PET-OMat-S (machine-learned potential) gives the (010) facet of monoclinic ordered Sn0.5Ge0.5Te (Cm) (t_film = 8.6 Å) a surface formation energy of 0.19 J/m2.

MEAM (force field) predicts that the (010) facet of orthorhombic FeCo (Cmme) (t_film = 4.0 Å) has a surface formation energy of 2.22 J/m2.

GGA-PBE predicts that the (110) facet of bcc tantalum (t_film = 11.6 Å) has a surface formation energy of 2.35 J/m2. Experimentally, Ta (bcc, Im-3m) has a mean surface energy of 2.8 J/m².

vdW-DF-cx gives the (001) surface of ZrTiO4 (P21) (5.1 Å film) (remark: doubtful: it includes the strain energy of another functional's geometry) a surface formation energy of 2.57 J/m2.

MACE-MPA-0 (machine-learned potential) predicts that the (100) facet of monoclinic GaScO3 (C2/m) (t_film = 12.5 Å) has a surface formation energy of 0.54 J/m2.

DFT-LDA predicts that the (11-20) surface of Ti2CN (R-3m) (8.9 Å film) has a surface formation energy of 3.74 J/m2.

EAM (force field) predicts that the (11-20) facet of rhombohedral AlCu2Ag2 (R3m) (t_film = 7.0 Å) has a surface formation energy of 1.26 J/m2.

GGA-PBEsol predicts that the (10-10) facet of rhombohedral Zr2CN (R-3m) (t_film = 3.8 Å) has a surface formation energy of 2.76 J/m2.

GGA-PBE gives the (010) surface of Nb2AsP (Imm2) (6.8 Å film) (remark: doubtful: it includes the strain energy of another functional's geometry) a surface formation energy of 2.43 J/m2.

revPBE+D3(BJ) predicts that the (10-10) surface of In (P63/mmc) (11.6 Å film) has a surface formation energy of 0.64 J/m2. Experiment gives In (I4/mmm) a mean surface energy of 0.674 J/m² (high temperature, near melting point).

SCAN gives the (0001) facet of Na3As-type sodium antimonide (t_film = 19.1 Å) (remark: doubtful: it includes the strain energy of another functional's geometry) a surface formation energy of 0.31 J/m2.

Vashishta (force field) gives the (100) facet of low cristobalite (silica) (t_film = 7.6 Å) a surface formation energy of 0.71 J/m2. In the lab, SiO2 (amorphous) shows a mean surface energy of 0.26 J/m² (296 K, total surface energy (enthalpy), heat of solution).